Computed values

* bond-cleaving attack of HF, accompanied by H3PO4, on the Si–N bond of the Si3N4 cluster model SiF3-N(SiH3)2 in water, associative mechanism, 3 additional explicit waters, preformed etchant complex at 1 mol/L: PBE0-D3(BJ)/SMD//B3LYP-D4 (remark: this method missed its lab check; ωB97M-V's Si-N barriers are far below those from measured etch rates) free energy of activation ΔG_act (25 °C, max. rise from reactants or any prior minimum, even off-path) 44.1 kJ mol⁻¹, log10 of the reaction rate per bond in 1/s from the Eyring equation at 25 °C with the preassociated etchant complex at 1 M 5.1
* wet-etch step in which HF in water breaks the Si-H bond of Si(OH)3-H, 1 M etchant, 3 more waters treated explicitly, associative channel: ωB97M-V/SMD//B3LYP-D4 (remark: this method missed its lab check) overall free-energy barrier ΔG‡ (25 °C, largest climb from the reactants or any earlier minimum) 72.1 kJ mol⁻¹, log10(k_Eyring/s⁻¹) per bond at 25 °C with 1 mol/L etchant 0.2, log k_2 (Eyring, per bond, k_2 in M⁻¹ s⁻¹, 25 °C, infinite dilution) 0.2
* reaction of the F⁻ anion with GeH3–SiH3 (model compound for SiGe) that cleaves the Ge–Si linkage in water, extra explicit H2O: 3, etchant: 1 mol/L, pathway: direct, no adduct: LC-ωPBE-D3(BJ)/SMD//B3LYP-D4 (remark: this method missed its lab check; ωB97M-V's barriers for Ge and SiGe are far above those from measured etch rates) overall free-energy barrier ΔG‡ (25 °C, largest climb from the reactants or any earlier minimum) 180.2 kJ mol⁻¹, log10(k_Eyring/s⁻¹) per bond at 25 °C with 1 mol/L etchant -18.8
* the aqueous cleavage of the Ge-O bond of Ge(OH)3-OSiH3 (a cluster model of SiGe's oxide) by two HF, 3 further explicit waters, etchant at 1 mol/L, its parts already together, associative path: r2SCAN-D4/SMD//B3LYP-D4 (remark: this method missed its lab check) overall free-energy barrier ΔG‡ (25 °C, largest climb from the reactants or any earlier minimum) 35.1 kJ mol⁻¹, log10 of the reaction rate per bond in 1/s from the Eyring equation at 25 °C with the preassociated etchant complex at 1 M 6.6
* wet-etch step in which H3PO4 in water breaks the Si-F bond of SiF3-F, with 3 extra explicit water molecules and 1 M etchant, via an associative route other than the lowest route identified: r2SCAN-D4/SMD//B3LYP-D4 (remark: this method missed its lab check) overall free-energy barrier ΔG‡ (25 °C, largest climb from the reactants or any earlier minimum) 60.6 kJ mol⁻¹
* splitting of the silicon–hydrogen bond of Si(GeH3)F2–H (a cluster mimicking SiGe) by HF dissolved in water, 1 M etchant, 3 more waters treated explicitly, associative channel: ωB97M-V/C-PCM//B3LYP-D4 (remark: this method missed its lab check) overall free-energy barrier ΔG‡ (25 °C, largest climb from the reactants or any earlier minimum) 60.6 kJ mol⁻¹, log10(k_Eyring/s⁻¹) per bond at 25 °C with 1 mol/L etchant 2.2
* Si–N bond cleavage in SiH3–NHSiH3 (cluster model of H-rich nitride or polysilazane) by HF with H3O⁺ in aqueous solution, associative mechanism, 3 additional explicit waters, preformed etchant complex at 1 mol/L: DLPNO-CCSD(T)/CBS//B3LYP-D4 plus ωB97M-V/SMD solvation (remark: this method missed its lab check; ωB97M-V's Si-N barriers are far below those from measured etch rates) overall free-energy barrier ΔG‡ (25 °C, largest climb from the reactants or any earlier minimum) 26.5 kJ mol⁻¹, log10 of the reaction rate per bond in 1/s from the Eyring equation at 25 °C with the preassociated etchant complex at 1 M 8.2
* aqueous oxidation of the Si-Si bond of SiH(OH)-SiH2 in the ring SiH(OH)(SiH2)4 (a cluster model of amorphous silicon) by peracetic acid, 3 extra explicit H2O, [etchant] = 1 M, multistep oxidation pathway: r2SCAN-D4/SMD//B3LYP-D4 (remark: this method missed its lab check) overall free-energy barrier ΔG‡ (25 °C, largest climb from the reactants or any earlier minimum) 68.7 kJ mol⁻¹, log10(k_Eyring/s⁻¹) per bond at 25 °C with 1 mol/L etchant 0.8